Computed values

1. bare (0001) face of ruthenium, tris(dimethylamino)silane adsorbed, surface cell area 1.01 nm²: r2SCAN+rVV10 shortest N–Ru distance between the molecule and the surface (N in the molecule, Ru in the surface) 2.23 Å, maximum Si-N bond elongation upon adsorption 5 %, Bader charge of the adsorbate -0.01 e
2. OH-terminated disordered RuO₂ layer on Ru(0001) at 3.8 OH/nm², modelling native ruthenium oxide, aniline adsorbed, surface cell area 1.57 nm²: r2SCAN+rVV10 (remark: one patch of a glass that a learned potential made) shortest N–Ru distance between the molecule and the surface (N in the molecule, Ru in the surface) 2.12 Å, shortest H–O distance between the molecule and the surface (H in the molecule, O in the surface) 1.83 Å, maximum N-C bond elongation upon adsorption 3 %, Bader charge of the adsorbate 0.29 e